Simulation summary

Calculations on sodium tetrafluoroantimonate(III) (NaSbF4) [Cmm2] with DD-r²SCANH with spin-orbit coupling yield a minimum direct energy gap less the fundamental gap with the dielectric-dependent hybrid DD-r²SCANH of 0.95 eV. Calculations on ZnMoO4 [P2/c] with DD-r²SCANH with spin-orbit coupling yield a minimum direct energy gap less the fundamental gap with the dielectric-dependent hybrid DD-r²SCANH of 0.02 eV. Calculations on BiICl2 [C2/m] with DD-r²SCANH with spin-orbit coupling yield a minimum direct energy gap less the fundamental gap with the dielectric-dependent hybrid DD-r²SCANH of 0.08 eV. With DD-r²SCANH with spin-orbit coupling, we obtain for NaBi3O4Br2 [Amm2] a minimum direct energy gap less the fundamental gap with the dielectric-dependent hybrid DD-r²SCANH of 0.62 eV.